Simulation summary

Calculations on the surface reaction Ru(PF₃)₂_ads → Ru(PF₃)_ads + PF₃_ads over Ru(0001) with rev-vdW-DF2 (remark: this method puts whole depositions too far uphill; a bond is so stretched that an adsorbate may be little more than its pieces; a ligand is bound by another atom than usual) yield a ΔE of reaction with adsorbates at infinite separation of -0.60 eV.